Computed values

Q: What does vdW-DF2 give for Mo(NtBu)2(NMe2)2 adsorbed on bare TiN(100) (coverage 0.56 per nm², intact)?
A: The shortest bond from adsorbate N to surface Ti is 1.96 Å.